Simulation summary

Pd5Sn in C2/m, Pt substituting for Pd (site 3 of 3), 1 in 30 by SOGGA → substitutional energy 0.16 eV
TaNbCo<sub>3</sub>Cu in Amm2, molybdenum at the tantalum position, on 1 of 6 sublattice sites by DFT-PBEsol → substitutional energy 0.51 eV
PtSTe in Pm, bismuth at the tellurium position (site 1 of 4), on 1 of 8 sublattice sites by r²SCAN+D3(BJ) → substitutional energy 0.04 eV
ordered Ti<sub>2</sub>Sn<sub>0.5</sub>Si<sub>0.5</sub>N in P-6m2, arsenic at the nitrogen position, on 1 of 8 sublattice sites by r²SCAN+SOC → substitutional energy 4.24 eV